Calculations on the reaction O-AlCl2* + OH → O-AlCl(OH)* + Cl (ligand's substitution by a radical; following O-H* + AlCl3 → O-AlCl2* + HCl; the grafted Al is bonded to one O and one OH of the surface) on α-cristobalite SiO2(101) with 4.9 single silanols per nm² (1.63 nm² cell) with r²SCAN+rVV10 yield an E_HOMO − E_vac of the slab after the reaction step with any gaseous product removed of -8.04 eV, an E_LUMO − E_vac of the slab after reaction, with any gaseous byproduct removed of -1.66 eV and a difference in surface-normal dipole per cell, reacted surface without any gaseous product minus the step's starting surface (positive towards the vacuum) of 0.31 e Å.